Computed values

Crystal	Case	Method	Remark	Lower limit of log10 of the uptake-rate ratio W(110)/Si3N4 at 150 °C	Lower limit of log10 of the uptake-rate ratio W(110)/Si3N4 at 250 °C	Lower limit of log10 of the uptake-rate ratio W(110)/Si3N4 at 350 °C	Upper limit of log10(R_W(110)/R_Si3N4) for uptake at 150 °C	Upper limit of log10(R_W(110)/R_Si3N4) for uptake at 250 °C	Upper limit of log10(R_W(110)/R_Si3N4) for uptake at 350 °C
bare W(110) versus amorphous Si3N4 with 4.3 NH2 and 4.3 NH per nm²	initial uptake of tetrakis(dimethylamido)hafnium after the inhibitor butanoic acid (100 Pa; a full layer wherever it stays), precursor at 10 Pa	transition-state theory on rev-vdW-DF2//r2SCAN+rVV10 (no better than guessing on published processes)	this method missed its lab check on sticking probabilities; first steps on ideal surfaces, not a film's selectivity; one patch of a glass that a learned potential made; the limits are for a further step that takes 1 s or no time; the slab has a lower form; this approach missed its lab check on selectivity; uptake on Si3N4 may be too low; uptake on W(110) is rough	52.4	42.4	35.6	54.5	44.0	37.0